[HSE06 on r²SCAN geometries] amorphous GaZnO_x (Ga/Zn = 1/1), O atom (bonded to 2 Ga and 1 Zn; 3.16 Å from the defect) at an O vacancy with one H 2.5 Å away (charge -1; as H on metal; the missing O was bonded to 1 Ga and 2 Zn; the metals nearest to the vacant site are Ga at 1.6 Å, Zn at 1.7 Å, Zn at 2.2 Å, Ga at 2.9 Å and Ga at 3.3 Å) (remark: such values missed their lab check; a learned potential made the glass; metals trap two of the electrons): ¹⁷O quadrupole coupling constant (C_Q) = 5.01 MHz
[PBEsol] amorphous InGaZnO4 with 6.9 OH/nm², band of the antisymmetric C-H stretch of CH3 bonded to C (6 modes per cell) at the reacting site before the step O-H* + O-SiH2(NHtBu)* → (O)2SiH2* + tBuNH2 (earlier: SiH2(NHtBu)2 binds at O-H and loses NHtBu as tBuNH2), simulation cell of 1.2 nm² (remark: not checked against measurements; one small patch, and a learned potential made the glass): IR intensity per cell from the dynamic dipole normal to the surface = 30 km/mol